{"compound": "Zr3Hf2O10", "space_group": "I4/mmm", "system": "at 1.5 GPa", "method": "DFT-PBE", "volume [Å^3/atom]": 11.0}
{"compound": "InAlPSb", "space_group": "P-4m2", "system": "-3% uniaxial strain along [100], other dimensions held", "method": "SevenNet-l3i5 (machine-learned potential)", "total energy per atom referenced to zero strain [meV per atom]": 7.007, "stress along the uniaxial loading direction (positive for tension) [GPa]": -2.724}
{"compound": "CuPt-ordered InGaSb2", "space_group": "R3m", "method": "PET-MAD-S 1.6 (machine-learned potential)", "volume [Å^3/atom]": 32.0}
{"compound": "Ge3Si3N8", "space_group": "R3", "method": "DFT (LDA)", "volume [Å^3/atom]": 10.3}